Simulation summary

According to r²SCAN+rVV10, monoclinic AuAl₂TiS₅ in #7 has a cell volume per atom of 19.2 Å³/atom. At the DFT-r2SCAN level, monoclinic KPtTe₃ in #14 (spin-paired calculation) shows a cell volume per atom of 32.6 Å³/atom. According to r²SCAN+U+rVV10, orthorhombic BiNi₂AlO₆ in #57 has a cell volume per atom of 10.1 Å³/atom. At the DFT-r2SCAN level, monoclinic YMn₂GaZr₂N₆ in #8 shows a cell volume per atom of 12.8 Å³/atom. According to DFT-r2SCAN, triclinic KNa₁₃LaTcSi₄O₂₀ in #1 has a cell volume per atom of 13.6 Å³/atom. According to DFT-r2SCAN, tetragonal Fe₄Rh₃Pt in #139 has a cell volume per atom of 13.5 Å³/atom. According to DFT-r2SCAN, monoclinic GaRuNbO₆ in #14 has a cell volume per atom of 10.8 Å³/atom. At the r²SCAN+rVV10 level, LaBiRuO5 in Imm2 shows a cell volume per atom of 14.0 Å³/atom. At the DFT-r2SCAN level, rhombohedral In₄C₄PH₁₂F₁₃ in #160 shows a cell volume per atom of 10.9 Å³/atom. According to DFT-PBEsol, trigonal HfAlC in #143 has a cell volume per atom of 13.8 Å³/atom. At the DFT-r2SCAN level, tetragonal CeCoB₄ in #123 shows a cell volume per atom of 10.2 Å³/atom. According to HSE06+D3, NdPd3H4 in P-421m has a cell volume per atom of 10.3 Å³/atom. At the r²SCAN+U level, hexagonal Cu₃FeSc₂Rh₂O₉ in #187 shows a cell volume per atom of 12.0 Å³/atom. According to r²SCAN+rVV10, triclinic Cu₃SF in #2 has a cell volume per atom of 13.4 Å³/atom. At the DFT-r2SCAN level, orthorhombic W₂MnCoB₂ in #26 shows a cell volume per atom of 10.4 Å³/atom. According to r²SCAN+rVV10, hexagonal Ag₂TiNbS₄ in #194 has a cell volume per atom of 17.3 Å³/atom.